Simulation summary

Calculations on BaMg2Hg9 in I4_1/amd, no. 141 with r2SCAN yield a net magnetization of 0.0 μB per atom. With r²SCAN+U, we obtain for Li6MnCl8 in Fm-3m, no. 225 a net magnetization of 0.0 μB per atom. Calculations on Sc2OsZn in P4/mmm, no. 123 with r²SCAN+rVV10 yield a net magnetization of 0.0 μB per atom. Calculations on Zr24W7MoN48 in Cm, no. 8 with r2SCAN yield a net magnetization of 0.0 μB per atom. With r2SCAN, we obtain for Ba24TiMo7O48 in P1 (remark: the magnetic order is undecided) a net magnetization of 0.0 μB per atom. With PBEsol, we obtain for HfMoGe in Pnma, no. 62 a net magnetization of 0.0 μB per atom. With B3LYP, we obtain for BiCd15Se16 in Im-3m a net magnetization of 0.0 μB per atom. Calculations on hexagonal Pd2Si with PBEsol yield a net magnetization of 0.0 μB per atom. With r²SCAN+rVV10, we obtain for ScAg2 in I4/mmm, no. 139 a net magnetization of 0.0 μB per atom. Calculations on FeTi15S32 in C2, no. 5 with r2SCAN yield a net magnetization of 0.0 μB per atom. With r2SCAN, we obtain for UNiRu2 in P4/mmm (remark: the magnetic order is undecided) a net magnetization of 0.1 μB per atom. With r²SCAN+rVV10, we obtain for CsTl2BS3 in P2_1/m, no. 11 a net magnetization of 0.0 μB per atom. Calculations on LuAlO3 in Pnma with r²SCAN+rVV10 yield a net magnetization of 0.0 μB per atom. Calculations on CuGePS in Pca2_1, no. 29 with r²SCAN+rVV10 yield a net magnetization of 0.0 μB per atom. Calculations on BaCo2In9 in P6/mmm, no. 191 with r²SCAN+rVV10 yield a net magnetization of 0.0 μB per atom. With r²SCAN+U, we obtain for Tl2Mn3F8 in Cmmm, no. 65 a net magnetization of 0.0 μB per atom. With r²SCAN+U, we obtain for CuGa2O4 in I4_1/amd, no. 141 a net magnetization of 0.0 μB per atom. Calculations on AlSb(BO3)2 in C2, no. 5 with HSE06 yield a net magnetization of 0.0 μB per atom. Calculations on Ca2Bi2O5 in P-1 with HSE06 yield a net magnetization of 0.0 μB per atom. Calculations on Al2WO6 in P4_2/mnm, no. 136 with r²SCAN+U yield a net magnetization of 0.0 μB per atom. Calculations on Ca2RhIrO6 in P2_1/c, no. 14 with r2SCAN yield a net magnetization of 0.2 μB per atom. Calculations on Ga3AlSb4 in P-43m, no. 215 with r²SCAN+rVV10 yield a net magnetization of 0.0 μB per atom. With r²SCAN+rVV10, we obtain for Cd4TeSeS2 in I-4, no. 82 a net magnetization of 0.0 μB per atom. With r2SCAN, we obtain for BaSrNb4N8 in P-31m a net magnetization of 0.0 μB per atom. With HSE06+D3, we obtain for PrTeI in Pmmn, no. 59 (remark: 4f moments left out) a net magnetization of 0.0 μB per atom. Calculations on Zn2HfO4 in C2/m, no. 12 with HSE06 yield a net magnetization of 0.0 μB per atom. With r²SCAN+rVV10, we obtain for Pb5Bi3 in I4/mcm, no. 140 a net magnetization of 0.0 μB per atom. With r2SCAN, we obtain for spinel CuCr2Te4 a net magnetization of 0.8 μB per atom. In experiments on it, the saturation moment per atom is 0.704 μB (spinel, 4 K). Calculations on ScGa15Mo8O48 in Fmm2, no. 42 with r²SCANh yield a net magnetization of 0.0 μB per atom. With r²SCAN+rVV10, we obtain for CaB12 in Fm-3m, no. 225 a net magnetization of 0.0 μB per atom. Calculations on ZnCoF6 in R-3, no. 148 with HSE06 yield a net magnetization of 0.0 μB per atom. With r²SCAN+rVV10, we obtain for Ba2InO4 in I4/mmm, no. 139 a net magnetization of 0.1 μB per atom.